crystal  space group  functional  result
K2YbMgBi2  P-4m2  r²SCAN+rVV10  Bi c-axis RMS displacement at 298 K 0.124 Å; rms displacement of Bi perpendicular to c at 298 K 0.121 Å
triclinic Ba₃Bi₂RuO₉  P1̄  DFT-r2SCAN  RMS atomic displacement (Ru, a axis, 298 K) 0.060 Å; RMS atomic displacement (Ru, b axis, 298 K) 0.062 Å; Ru c-axis RMS displacement at 298 K 0.062 Å; RMS atomic displacement (O, a axis, 298 K) 0.124 Å; RMS atomic displacement (O, b axis, 298 K) 0.128 Å; O c-axis RMS displacement at 298 K 0.121 Å
alpha-BaCaAlF₇  -  DFT-r2SCAN  RMS atomic displacement (Ba, a axis, 298 K) 0.099 Å; RMS atomic displacement (Ba, b axis, 298 K) 0.100 Å; Ba c-axis RMS displacement at 298 K 0.086 Å; RMS atomic displacement (Ca, a axis, 298 K) 0.084 Å; RMS atomic displacement (Ca, b axis, 298 K) 0.085 Å; Ca c-axis RMS displacement at 298 K 0.087 Å
tetragonal LiGa(SeO₃)₂  I4̄2d  DFT-r2SCAN  Li c-axis RMS displacement at 298 K 0.120 Å; rms displacement of Li perpendicular to c at 298 K 0.171 Å; Ga c-axis RMS displacement at 298 K 0.077 Å; rms displacement of Ga perpendicular to c at 298 K 0.083 Å; Se c-axis RMS displacement at 298 K 0.086 Å; rms displacement of Se perpendicular to c at 298 K 0.087 Å
trigonal BaRhRuO₆  P312  DFT-r2SCAN  Ba c-axis RMS displacement at 298 K 0.082 Å; rms displacement of Ba perpendicular to c at 298 K 0.109 Å; Rh c-axis RMS displacement at 298 K 0.088 Å; rms displacement of Rh perpendicular to c at 298 K 0.071 Å; Ru c-axis RMS displacement at 298 K 0.090 Å; rms displacement of Ru perpendicular to c at 298 K 0.070 Å
hexagonal TiTaAl  P6₃/mmc  DFT-r2SCAN  Ti c-axis RMS displacement at 298 K 0.071 Å; rms displacement of Ti perpendicular to c at 298 K 0.063 Å; Ta c-axis RMS displacement at 298 K 0.056 Å; rms displacement of Ta perpendicular to c at 298 K 0.057 Å; Al c-axis RMS displacement at 298 K 0.073 Å; rms displacement of Al perpendicular to c at 298 K 0.069 Å
α-cobalt pyrophosphate  P2₁/c  r²SCAN+U  RMS atomic displacement (O, a axis, 298 K) 0.088 Å; RMS atomic displacement (O, b axis, 298 K) 0.086 Å; O c-axis RMS displacement at 298 K 0.095 Å
tetragonal CaMg₂MnS₄  I4/mmm  DFT-r2SCAN  S c-axis RMS displacement at 298 K 0.085 Å; rms displacement of S perpendicular to c at 298 K 0.091 Å
monoclinic Sn₅Se₇  C2/m  r²SCAN+rVV10  RMS atomic displacement (Sn, a axis, 298 K) 0.169 Å; RMS atomic displacement (Sn, b axis, 298 K) 0.123 Å; Sn c-axis RMS displacement at 298 K 0.152 Å; RMS atomic displacement (Se, a axis, 298 K) 0.160 Å; RMS atomic displacement (Se, b axis, 298 K) 0.110 Å; Se c-axis RMS displacement at 298 K 0.145 Å
triclinic BaCdAs₂O₇  P1̄  DFT-r2SCAN  RMS atomic displacement (As, a axis, 298 K) 0.080 Å; RMS atomic displacement (As, b axis, 298 K) 0.085 Å; As c-axis RMS displacement at 298 K 0.086 Å; RMS atomic displacement (O, a axis, 298 K) 0.112 Å; RMS atomic displacement (O, b axis, 298 K) 0.110 Å; O c-axis RMS displacement at 298 K 0.106 Å
Y5Pt2O12  C2/m  DFT-r2SCAN  RMS atomic displacement (O, a axis, 298 K) 0.076 Å; RMS atomic displacement (O, b axis, 298 K) 0.072 Å; O c-axis RMS displacement at 298 K 0.077 Å
tetragonal AgCd₂AlTe₄  I4̄2m  r²SCAN+rVV10  Ag c-axis RMS displacement at 298 K 0.179 Å; rms displacement of Ag perpendicular to c at 298 K 0.175 Å; Cd c-axis RMS displacement at 298 K 0.152 Å; rms displacement of Cd perpendicular to c at 298 K 0.153 Å; Al c-axis RMS displacement at 298 K 0.119 Å; rms displacement of Al perpendicular to c at 298 K 0.124 Å